First-principles data

crystal	system	functional	Voronoi spin population of the atom [electrons]	net s-electron spin within the atom's projector augmented-wave sphere [electrons]	p-orbital spin population in the atom's PAW sphere [electrons]	d-orbital spin population in the atom's PAW sphere [electrons]
β-Ga2O3	N–Zn complex (N_O–Zn_Ga), charge +3, spin 1/2, on the Ga site with 4 O at a mean 1.84 Å and the O site with 3 Ga at a mean 1.91 Å, about Cs symmetry, nucleus: Ga with 6 O at 1.86 to 2.25 Å, 2.62 Å from the atom with the most spin	HSE06	0.007	0.002	0.003	0.001